Task: estimate the r²SCAN result for the CsCl-type RuAl(110) / Si-terminated fluorite CoSi2(111) junction (listed from the bottom up, strained by up to 2.1%, each crystal's close-packed rows turned from the last one's by 9°) (remark: an idealized interface).
Answer: net Bader charge of the lower RuAl layer normalised by area 0.4 e/nm² and net Bader charge per unit area on the top CoSi2 -0.4 e/nm²

Task: estimate the r²SCAN result for the CsCl-type RuAl(110) / about 10 Å of melt-quenched Ti3SiN4 / CsCl-type RuAl(110) junction (the lowest in energy of 3 small samples, listed from the bottom up, close-packed rows parallel) (remark: a learned potential made the glass).
Answer: net Bader charge of the lower RuAl layer normalised by area -3.4 e/nm², Bader charge per area on the Ti3SiN4 (positive = electron deficit) 5.0 e/nm² and net Bader charge per unit area on the top RuAl -1.6 e/nm²

Task: estimate the r²SCAN result for the CsCl-type RuAl(110) / 6 atomic planes of rock-salt TiN(001) / CsCl-type RuAl(110) junction (listed from the bottom up, matched at 7:10:7 surface cells, strained by up to 0.9%, each crystal's close-packed rows turned from the last one's by 9° then 9°) (remark: an idealized interface).
Answer: net Bader charge of the lower RuAl layer normalised by area -1.5 e/nm², Bader charge per area on the TiN (positive = electron deficit) 2.9 e/nm² and net Bader charge per unit area on the top RuAl -1.5 e/nm²